First-principles data

We ran r²SCAN+rVV10 on CeRbSe$_{2}$ [R$\bar{3}$m, No. 166] and found that its ρ is 4.84 g/cc and its cohesive energy of the solid is 4.66 eV per atom. We ran hybrid DFT (HSE06) on KTiPSe5 [C2/m] and found that its calculated band gap E$_{g}$ is 1.64 eV. When Fe$_{3}$NiS$_{6}$ [Cm, No. 8] is calculated with DFT (r2SCAN), the mean atomic volume is 17.6 Å^3/atom. When RbC$_{8}$I [Pm, No. 6] is calculated with rev-vdW-DF2, the heat of formation is -0.25 eV per atom. When NbNaS$_{2}$ [P6$_{3}$/mmc, No. 194] (start: r²SCAN) is calculated with G₀W₀@r²SCAN, the min. E$_{g}$^dir (G0W0, r2SCAN start) is 1.86 eV and the offset of the smallest direct gap above the band gap in G0W0 starting from r2SCAN is 0.74 eV. We ran hybrid DFT (HSE06) on tetragonal PtS and found that its calculated minimum direct band gap is 1.78 eV. Experiment gives it a band gap of 0.64 eV (tetragonal, B17, polycrystal, thermal gap, p-type). When Al$_{2}$MgH$_{8}$ [C2/m, No. 12] is calculated with DFT (r2SCAN), the total magnetic moment per atom is 0.00 μB/atom. When HfEuN$_{2}$ [R$\bar{3}$m, No. 166] is calculated with DFT (r2SCAN), the total magnetic moment per atom is 0.00 μB/atom. We ran DFT (r2SCAN) on FeV$_{4}$P [I422, No. 97] and found that its total magnetic moment per atom is 0.00 μB/atom. We ran DFT (PBE) on LuNaF$_{4}$ [I4$_{1}$/a, No. 88] and found that its heat of formation is -3.61 eV per atom. When TiTeI [R3m, No. 160] is calculated with r²SCAN+rVV10, the mean atomic volume is 29.8 Å^3/atom. When AlBiBaS$_{4}$ [P2$_{1}$/c, No. 14] is calculated with r²SCAN+rVV10, the ρ is 4.52 g/cc and the cohesive energy of the solid is 4.26 eV per atom. We ran hybrid DFT (HSE06) on TaLi$_{3}$S$_{4}$ [I$\bar{4}$2m, No. 121] and found that its calculated band gap E$_{g}$ is 3.81 eV. When SBr4Cl2 [P1] is calculated with r²SCAN+rVV10, the ρ is 3.34 g/cc, the decomposition energy (negative if stable) is 33 meV per atom and the cohesive energy of the solid is 1.77 eV per atom. When Ni$_{3}$GeAs$_{5}$ [Pmn2$_{1}$, No. 31] is calculated with DFT (r2SCAN), the mean atomic volume is 16.2 Å^3/atom. When Tl$_{2}$Hg$_{3}$Gd [P6$_{3}$22, No. 182] is calculated with DFT (r2SCAN), the ρ is 12.16 g/cc, the decomposition energy (negative if stable) is 131 meV per atom, the cohesive energy of the solid is 1.74 eV per atom and the density of states at the Fermi level is 0.53 per eV per atom. We ran DFT (PBE) on BeVGe [Pnma, No. 62] and found that its heat of formation is -0.14 eV per atom. We ran r²SCAN+U on NiK$_{2}$F$_{5}$ [Pbam, No. 55] and found that its mean atomic volume is 14.6 Å^3/atom. We ran PBEsol+DMFT at 600 K with a fixed double counting, paramagnetic on Ni3Pt5Zn2 [Cmmm] (double counting: fixed, kelvin: 600) and found that its paramagnetic DMFT band gap is 0.0 eV, its DMFT mass enhancement 1/Z is 1.6, its γ$_{DMFT}$ per f.u. is 45.7 mJ/(mol K²), its maximum persistent local moment μ$_{loc}$ (one Cartesian component, paramagnetic DMFT) is 0.3 μB and its largest single-axis instantaneous local moment from dynamical mean-field theory is 1.06 μB. We ran r²SCAN+rVV10 on Rb3CrI5Cl [Pm] and found that its mean atomic volume is 40.2 Å^3/atom. When beta-Be$_{3}$N$_{2}$ is calculated with r²SCANh, the total magnetic moment per atom is 0.00 μB/atom. We ran hybrid DFT (HSE06) on Ti$_{2}$SeS$_{5}$ [Pm, No. 6] and found that its mean atomic volume is 20.7 Å^3/atom. When Mg$_{2}$Ce$_{2}$Ba$_{2}$N$_{5}$ [P$\bar{3}$m1, No. 164] is calculated with DFT (r2SCAN), the K$_{0}$ is 104 GPa. When Co$_{3}$OF$_{4}$ [Cmcm, No. 63] (double counting: following, kelvin: 600) is calculated with PBEsol+DMFT at 600 K, paramagnetic, the calculated energy gap of the paramagnetic state from dynamical mean-field theory is 5.0 eV, the maximum persistent local moment μ$_{loc}$ (one Cartesian component, paramagnetic DMFT) is 2.9 μB and the largest single-axis instantaneous local moment from dynamical mean-field theory is 2.94 μB. When VZrPb$_{2}$O$_{6}$ [I4mm, No. 107] (gap: HSE06, wavelength: 589, thickness: 500) is calculated with r²SCAN+U, the calculated Kane energy E$_{P}$ of the lowest direct interband transition is 0.00 eV. We ran r²SCAN+U on CoMnCrO4 [Imma] and found that its largest site-resolved magnetic moment is 3.96 μB, its magnetic polarization J is 0.00 T and its lowest energy among non-FM spin configurations, referenced to FM is -17 meV per magnetic atom. When CsTaCl6 [P63mc] is calculated with HSEsol, the mean atomic volume is 34.6 Å^3/atom. When Sr2CoFeO6 [P4/mmm] is calculated with DFT (r2SCAN), the ρ is 5.83 g/cc, the cohesive energy of the solid is 5.12 eV per atom and the density of states at the Fermi level is 0.388 per eV per atom. When Sr$_{2}$HF$_{7}$ [P$\bar{3}$m1, No. 164] (start: HSE06) is calculated with GW (G₀W₀@HSE06), the calculated band gap E$_{g}$ is 7.65 eV. We ran r²SCAN+U on ScNiLiAsO$_{6}$ [R3, No. 146] and found that its mean atomic volume is 9.8 Å^3/atom. When BaRa$_{2}$Cl$_{6}$ [P$\bar{6}$2m, No. 189] is calculated with r²SCAN+rVV10, the heat of formation is -2.99 eV per atom. We ran r²SCAN+U on CrMn$_{2}$NaO$_{6}$ [P6$_{3}$/mcm, No. 193] (remark: the magnetic order is undecided) and found that its total magnetic moment per atom is 0.90 μB/atom.